DFT results

| Compound | Symmetry | Method | Surface energy per unit area [J/m²] |
|---|---|---|---|
| MoZnAl₂(110) | I-4m2, #119 | r2SCAN | 2.2 |
| Pr₅Sn₃(10-12) | P6₃/mcm, #193 | r2SCAN | 0.8 |